Simulation summary

When an O atom (bonded to 4 Zn; 2.85 Å from the defect) at an O vacancy (charge 0; the missing O was bonded to 2 In and 2 Zn; nearest metals Zn at 1.7 Å, In at 1.9 Å, In at 2.1 Å, Zn at 2.6 Å and Zn at 3.2 Å) in a-InGaZnO4 model prepared by cooling at 270 K/ps is calculated with LAK on r2SCAN geometries (remark: such values missed their lab check; a learned potential made the glass), the quadrupole coupling C_Q of ¹⁷O is 2.92 MHz.